Computed values

## W2MnMgO8 [P2, no. 3], 1/1 superlattice
r²SCAN results
remark: not the ground state
formation energy from the elements: -2.48 eV per atom